First-principles data

clean anatase TiO2(101) surface, ordered monolayer of the thiol C6H6S (R-SH → RS* + H*, R = phenyl, H* on a surface anion), 2.58 molecules per nm², 1 per cell by rev-vdW-DF2 (remark: this kind of calculation missed its lab check; such changes were mostly too negative; protons moved, so the layer isn't quite the equation's product) → vacuum level shift ΔE_vac on coating, excluding band bending -1.09 eV
Si(100)-p(2×2) (clean, buckled dimers), C atom (in C6H7; bonded to H and 2 C; one of 4 alike) of reacted Pt(MeCp)Me3 (split into C8H13Pt (on Si) and CH3 (on Si)), coverage 0.85 per nm² by HSE06 ΔSCF on r2SCAN+rVV10 geometries (remark: its lab check passed, but had no case like this; other products may be lower; less sure, as electrons probably drifted into a level that the hole pulls down) → binding energy Eb of the carbon 1s level with respect to the vacuum level of the surface without adsorbates (calibrated to one measured line) 289.44 eV
a regular O atom near the interface of amorphous Al2O3 on amorphous InGaZn4O7, 1.4 Å into the amorphous InGaZn4O7 from interface 2, total charge +1, reaction: O-H → H on another O, sought towards the channel's middle by r2SCAN (remark: one path at one site in one model; only H's modes are counted; not checked against measurements) → ZPE correction to Ea,fwd with ordinary hydrogen (protium) -0.135 eV, ZPE correction to Ea,fwd with D in place of H -0.095 eV, zero-point contribution to the barrier of the back reaction with hydrogen -0.131 eV, ZPE correction to the reverse activation energy (D) -0.093 eV, zero-point energy contribution to ΔE of reaction, with hydrogen -0.004 eV, zero-point energy correction to the reaction energy, with deuterium -0.003 eV
reaction H2* → 2 H* on Al-terminated θ-CuAl2(001) precovered with 2.7 (Cp) per nm², 1.83 nm² cell by RPBE//rev-vdW-DF2 (remark: the clean surface's cell may differ in width) → transition-state energy relative to that on the clean surface, both referenced to the gas phase 0.68 eV
a-Y2Si2O7, reaction Y-O + H2O → Y-OH + H-O of one molecule with one Y-O bond, at one 2.37 Å bond picked as typical, with the attacked Y bonded to 7 O, and the leaving O to 1 Si and 2 Y at angles of 87° and 129° to the bond, in the product by r2SCAN+rVV10 (remark: a learned potential made the glass; other bonds change too; the attacked bond doesn't fully break) → interatomic distance from the attacked Y center to the leaving-group O 2.63 Å, separation between the Y under attack and the incoming molecule's O 2.43 Å, interatomic distance between the reacting molecule's O and the migrating H 2.73 Å, leaving O–transferred H separation 0.98 Å
the gas-phase dissociative ionization e⁻ + MoF2(OH) → MoF2⁺ + OH + 2 e⁻ by CCSD(T)//ωB97X-D3(BJ) (remark: not checked against measurements) → thermochemical threshold at 0 K 13.29 eV
lanthanum- and titanium-doped Pca2_1 Hf0.5Zr0.5O2 with the two dopants on 6.25% and 3.12% of the cation sites respectively and 1.56% of the O sites vacant for charge compensation, stress-free, one quasi-random Zr15Hf14La2TiO63 cell, lowest unconstrained path found for polarization reversal in 32 formula units by r2SCAN+rVV10 (remark: not checked against measurements) → ferroelectric switching barrier 22.7 meV per formula unit
Ru_Al substitutional defect at the coincidence-site interface of RuAl(110) and Ta-terminated WC-structured TaN(0001), one antisite atom per 1.51 nm², matched at 6:10 surface cells, rotated by 24.7°, TaN strained by 1.6% and -0.5% by r2SCAN (remark: not checked against measurements; an idealized interface, with no sites tried inside the TaN) → solute binding energy at the most stable site relative to a substitutional site in bulk RuAl, negative if bound -0.75 eV
Al(CH3)3I adsorbed on Al/Sc-terminated Al3Sc(111) by rev-vdW-DF2 (remark: this method missed its lab check; an adsorbate has partly split) → ΔEf [Al(s), CH4(g), HI(g), H2(g) reference] -0.62 eV
surface step BH3* + F* → BH2* + HF* on the (321) face of molybdenum by RPBE//rev-vdW-DF2 (remark: not checked against measurements) → reaction energy with each species adsorbed separately 1.39 eV
rutile MgF2 (P42/mnm), Mo on Mg's site by r2SCAN with HSE06 band edges (remark: less sure for a partly filled d or f shell; an unsure finite-size correction; the carriers may be the host's own; a charge may not be stable; the host's gap may be too narrow) → E(+3/+2) - E_VBM 0.69 eV, E_CBM - E(+3/+2) 8.78 eV
gas-phase ion-pair formation e⁻ + GeH(OMe)3 → GeH(OMe)2⁻ + OCH3⁺ (rearranged) + e⁻ by PBE0-D3(BJ)//ωB97X-D3(BJ) (remark: not checked against measurements) → thermochemical threshold at 0 K 8.99 eV